We ran HSE on NiCr2Se4 (space group C2/m) and found that its calculated least direct gap is 0.99 eV.
When Sr2Rh2Zn (space group Immm) is calculated with r²SCAN, the unscreened plasma energy of free electrons is 3.74 eV, the least unscreened plasma energy over polarisations is 2.92 eV, the lowest plasmon is 6.33 eV, the plasmonic quality −ε1/ε2 at 633 nm is 0.00, the sunlight absorbed by an opaque piece is 48 % and the daylight through a 10 nm film is 35 %.